First-principles data

r²SCAN+rVV10 gives the band of the C-C stretch of CH bonded to two C and Ru (the lower in wavenumber of 2 such; one mode per cell) at the reacting site after the step RuCp2 → Ru(C5H5)* + C5H5* on bare Ta(110) surface (1.2 nm² surface cell) (remark: the product may have lower forms) a mean bond distance of the stretching bonds of 1.423 Å and a Cartesian force constant of the bonded pair projected onto the bond axis of 27.8 eV/Å².

r²SCAN+rVV10 predicts that the band of the antisymmetric Ge-H stretch of GeH3 bonded to Si (2 modes per cell) at the reacting site after the step Ge2H6(g) → GeH3* + GeH3* (at two top atoms that face each other across a trough (bare Si and bare Si)) on otherwise H-covered Si(110) (1.3 nm² cell) (remark: the product may have lower forms) has a mean bond distance of the stretching bonds of 1.525 Å and a Cartesian force constant of the bonded pair projected onto the bond axis of 16.0 eV/Å².

r²SCAN+rVV10 predicts that the band of the O-H stretch of hydrogen-bonded OH bonded to three Al (the highest in wavenumber of 3 such; one mode per cell) at the reacting site after the step O-H* + SiMe3(NMe2) → O-SiMe3* + HNMe2 on hydroxylated α-Al2O3(1-102) with terminal and bridging OH densities of 4.1 and 4.1 nm⁻² (1.2 nm² surface cell) (remark: the product may have lower forms) has a mean bond distance of the stretching bonds of 1.005 Å, a Cartesian force constant of the bonded pair projected onto the bond axis of 31.2 eV/Å² and a hydrogen-bonding distance r(H···O) of 1.69 Å.

DFT-PBEsol predicts that the band of the Hf-O stretch of OH bonded to Hf (mixed with the motion of the slab's own bonds; one mode per cell) at the reacting site after the step O-HfBr3* + H2O → O-HfBr2(OH)* + HBr (earlier: HfBr4 binds at O-H and loses Br as HBr) on SiO2(101) (α-cristobalite, 4.9 single silanols/nm²) (1.6 nm² surface cell) (remark: the product may have lower forms) has a mean bond distance of the stretching bonds of 1.912 Å.

DFT-PBEsol gives the band of the O-H stretch of hydrogen-bonded OH bonded to Ga and In (one mode per cell) at the reacting site after the step O-GaMe2* + H2O → O-GaMe(OH)* + CH4 (earlier: GaMe3 binds at O-H and loses Me as CH4) on a-InGaZnO4 (6.9 OH/nm²) (1.2 nm² surface cell) (remark: one small patch, and a learned potential made the glass; the product may have lower forms) a mean bond distance of the stretching bonds of 0.996 Å.

r²SCAN+rVV10 gives the band of the antisymmetric Ru-N stretch of NH2 bonded to two Ru (one mode per cell) at the reacting site before the step NH2* → NH* + H* (earlier: NH2 is adsorbed alone) on bare Ru(0001) (1.0 nm² cell) a mean bond distance of the stretching bonds of 2.110 Å and a Cartesian force constant of the bonded pair projected onto the bond axis of 7.0 eV/Å².

DFT-PBEsol gives the band of the C-H stretch of CH bonded to two C and Ru (the higher in wavenumber of 2 such; 8 modes per cell) at the reacting site after the step RuCp2 → C10H9Ru* + H* (RuCp2 dissociates at a C-H bond of a ring) on Ir(111) covered by a quarter monolayer of fcc-hollow O in a (2×2) structure (1.0 nm² surface cell) (remark: the product may have lower forms) a mean bond distance of the stretching bonds of 1.091 Å.

rev-vdW-DF2 gives the band of the Si-N stretch of NH2 bonded to Hf and Si (one mode per cell) at the reacting site after the step N-H* + HfCl4 → N-HfCl3* + HCl on Si3N4 (amorphous, surface NH2: 4.3 nm⁻², surface NH: 4.3 nm⁻²) (1.2 nm² surface cell) (remark: one small patch, and a learned potential made the glass; the product may have lower forms) a mean bond distance of the stretching bonds of 1.786 Å.

rev-vdW-DF2 predicts that the band of the S-H stretch of SH bonded to Ge (mixed with the S-H stretch of weakly hydrogen-bonded SH bonded to Ge; 2 modes per cell) at the reacting site before the step S-H* + Hf(NMe2)4 → S-Hf(NMe2)3* + HNMe2 on Ge(100)-(2×1) with 0.5 ML SH and 0.5 ML H (one of each on every dimer, SH all on one side of the row) (1.3 nm² surface cell) has a mean bond distance of the stretching bonds of 1.361 Å.

r²SCAN+rVV10 gives the band of the antisymmetric Mo-O stretch of O bonded to three Mo (the higher in wavenumber of 2 such; one mode per cell) at the reacting site after the step OH* → O* + H* (earlier: OH is adsorbed alone) on bare Mo(110) surface (1.1 nm² surface cell) (remark: the product may have lower forms) a mean bond distance of the stretching bonds of 2.045 Å and a Cartesian force constant of the bonded pair projected onto the bond axis of 7.7 eV/Å².

r²SCAN+rVV10 predicts that the band of the In-Cl stretch of Cl bonded to In (one mode per cell) at the reacting site after the step HfCl4 → HfCl3* + Cl* on clean InP(110) (1.5 nm² surface cell) (remark: the product may have lower forms) has a mean bond distance of the stretching bonds of 2.382 Å.

DFT-PBEsol gives the band of the Al-O stretch of OH bonded to Al and Mo (one mode per cell) at the reacting site after the step O-H* + MoO2Cl2 → O-MoO2Cl* + HCl on AlN(10-10) slab with a single H adsorbed on every top-layer N and a single OH on every top-layer Al (0.9 nm² surface cell) (remark: the product may have lower forms) a mean bond distance of the stretching bonds of 1.763 Å.